Calculated properties

1. Ge(111):H (1 H per top Ge), etch step (*Ge)GeI3 + H(g) → *Ge• + GeHI3(g) (H• breaking the last Ge-Ge back bond), periodic slab with a lateral area of 1.25 nm²: rev-vdW-DF2//r²SCAN+rVV10 (remark: not checked against measurements; other bonds change too) energy of reaction for infinitely separated reactants and products -0.60 eV, adsorbed product complex energy with respect to the isolated reactants -1.12 eV, E_des of the gaseous product 0.52 eV
2. hydrogen transfer from cyclo[CH(SiH₃)CHCHCHCH]* to the Ni/Si-terminated NiSi(010) surface (axes b < a < c), giving cyclo[CH(SiH₂)CHCHCHCH]* + H*: r²SCAN+rVV10//rev-vdW-DF2 (remark: not checked against measurements) reaction energy at infinite separation of the adsorbed species -0.50 eV